{"formula": "titanium diselenide (TiSe2)", "case": "sheet, both in-plane lattice constants changed by -1%", "xc": "LDA (VWN)+SOC", "density of states within about 0.2 eV of the Fermi level [states/eV per atom]": 0.317}
{"formula": "W2SSe3", "case": "sheet", "xc": "r2SCAN+rVV10", "formation energy [eV/atom]": -0.62}